tetragonal TaRhNiMn (space group I-4m2, tetragonal) | PBEsol+SOC (remark: not the ground state) | density of electronic states g(E) within roughly 0.2 eV on either side of the Fermi level 0.772 states/eV per atom | largest local magnetic moment (spin contribution) 3.000 μB | largest absolute orbital contribution to an atom's magnetic moment 0.025 μB
cubic PtAg3 (space group Pm-3m, cubic), uniaxial strain ε = +3% along [111] | PBEsol | density of electronic states g(E) within roughly 0.2 eV on either side of the Fermi level 0.305 states/eV per atom | E(ε) − E(0) 6.727 meV/atom | axial stress under uniaxial loading (tensile positive) 4.746 GPa